Computed values

supported 4-atom Ru cluster on hydroxylated m-HfO2(-111) bearing 2.3 terminal and 2.3 bridging OH groups per square nanometre / r2SCAN+rVV10 (remark: this method missed its lab check; reactions weren't searched for, so a lower one may exist) / energy of a surface-bond-breaking form relative to the ground-state intact form -0.73 eV
Zn_4 adsorbed on the (2×2) O(hcp)/Ru(0001) surface at 0.25 ML O coverage / r2SCAN+rVV10 (remark: the slab's magnetism may be an artefact; this method missed its lab check; reactions weren't searched for, so a lower one may exist) / energy of a surface-bond-breaking form relative to the ground-state intact form -0.91 eV